DFT results

KNa3Th2P4 [P-3m1], (0001) surface by r2SCAN+rVV10 => E<sub>vac</sub> − E<sub>VBM</sub> 2.01 eV
(0001) CdCuI<sub>3</sub> surface [P-3m1] by optB86b-vdW => E<sub>vac</sub> − E<sub>VBM</sub> 5.10 eV
Bi2O2Se [I4/mmm], (101) surface by r2SCAN+rVV10 => E<sub>vac</sub> − E<sub>VBM</sub> 4.68 eV; vs experiment: Bi2O2Se (I4/mmm): ionisation energy = 5.1 eV (n-type, valence band level)
(001) RhLaGe surface [Pnma] by r2SCAN meta-GGA => E<sub>vac</sub> − E<sub>VBM</sub> 3.20 eV
MoBS3 [P-3m1], (0001) surface by r2SCAN+rVV10 => E<sub>vac</sub> − E<sub>VBM</sub> 5.50 eV
(10-1) SnTi<sub>2</sub>PbO<sub>6</sub> surface [C2/m] by r2SCAN+rVV10 => E<sub>vac</sub> − E<sub>VBM</sub> 5.53 eV
(001) SnSiS<sub>4</sub> surface [C2/m] by r2SCAN+rVV10 => E<sub>vac</sub> − E<sub>VBM</sub> 6.59 eV
(100) AlC<sub>3</sub>N<sub>3</sub> surface [Fm-3m] by r2SCAN+rVV10 => E<sub>vac</sub> − E<sub>VBM</sub> 8.05 eV
CuAcO2 [R-3m], (01-12) surface by r2SCAN+rVV10 => E<sub>vac</sub> − E<sub>VBM</sub> 3.80 eV
(0001) TiLi<sub>2</sub>TeO<sub>6</sub> surface [R-3] by r2SCAN meta-GGA => E<sub>vac</sub> − E<sub>VBM</sub> 6.91 eV
BaTm2NiO5 [P4/mbm], (101) facet, nonmagnetic calculation by r2SCAN meta-GGA (remark: 4f levels left out) => E<sub>vac</sub> − E<sub>VBM</sub> 3.83 eV
perovskite BaZrS3 [Pnma], (011) surface by r2SCAN+rVV10 => E<sub>vac</sub> − E<sub>VBM</sub> 5.68 eV
YAH (AlYO<sub>3</sub>), (10-10)-oriented surface by r2SCAN+rVV10 => E<sub>vac</sub> − E<sub>VBM</sub> 5.56 eV
(001) LuOBr surface [P4/nmm] by r2SCAN+rVV10 => E<sub>vac</sub> − E<sub>VBM</sub> 7.50 eV
BaNH [I4mm], (110) surface by r2SCAN+rVV10 => E<sub>vac</sub> − E<sub>VBM</sub> 2.05 eV
HgTiN2 [P63/mmc], (10-10) surface by r2SCAN meta-GGA => E<sub>vac</sub> − E<sub>VBM</sub> 5.24 eV
(100) PrBS<sub>3</sub> surface [Pna2<sub>1</sub>] by r2SCAN meta-GGA (remark: 4f levels left out) => E<sub>vac</sub> − E<sub>VBM</sub> 5.75 eV
(10-12) CuBaAs surface [P6<sub>3</sub>/mmc] by r2SCAN meta-GGA => E<sub>vac</sub> − E<sub>VBM</sub> 2.85 eV
(001) KSiHS surface [P2<sub>1</sub>/m] by r2SCAN+rVV10 => E<sub>vac</sub> − E<sub>VBM</sub> 3.86 eV
(101) AlTl<sub>3</sub>F<sub>6</sub> surface [I4/m] by r2SCAN+rVV10 => E<sub>vac</sub> − E<sub>VBM</sub> 6.20 eV
(0001) TiLi<sub>2</sub>Cl<sub>6</sub> surface [P-31m] by r2SCAN+rVV10 => E<sub>vac</sub> − E<sub>VBM</sub> 8.30 eV
(001) IrF<sub>3</sub> surface [C2/m] by r2SCAN+rVV10 => E<sub>vac</sub> − E<sub>VBM</sub> 6.84 eV
(0001) Ga<sub>2</sub>O<sub>3</sub> surface [P-3m1] by r2SCAN+rVV10 => E<sub>vac</sub> − E<sub>VBM</sub> 8.49 eV
(10-12) LuCsTe<sub>2</sub> surface [P-3m1] by r2SCAN+rVV10 => E<sub>vac</sub> − E<sub>VBM</sub> 4.12 eV